Simulation summary

a free-standing (011) film of 8 cation layers cut from polar orthorhombic (Pca21) ZrO2, polar axis c, at -3% biaxial strain, bare by r2SCAN on r2SCAN+rVV10 geometries (remark: not checked against measurements) → energy of the equally strained crystal that it was cut from relative to the bulk monoclinic (P21/c) phase without strain 132.6 meV per cation